Calculated properties

crystal	case	functional	remark	E_coads of both molecules before reaction (negative if bound) [eV]	overall reaction energy, separated reactants to separated products [eV]	overall reaction energy at the most favorable site found, separated reactants to separated products [eV]	ΔE from separated reactants to adsorbed products, prior to desorption [eV]
silanol-terminated alpha-cristobalite SiO2 (101) surface, 4.9 OH nm⁻², all single silanols	etch step (*NH)(*O)2SiF + HF(g) + HF(g) → (*O)2SiF2···*NH2 + HF(g) (HF adding across the Si-N back bond, with a second HF as the proton's relay; NH in place of one of the site's O neighbours), periodic surface cell, 1.63 nm² in area	rev-vdW-DF2//r2SCAN+rVV10	not checked against measurements	-0.99	-0.19	-0.45	-0.76